Crystal, Symmetry, Case, Functional, Result, experimental value
TaWTe₄, -, nanosheet, DFT (PBE), workfunction 4.9 eV, -
Sb₂Se₃, No. 169, -, DFT (PBE), calculated direct band gap 1.011 eV, Sb2Se3 (Pnma): smallest direct gap 1.22 eV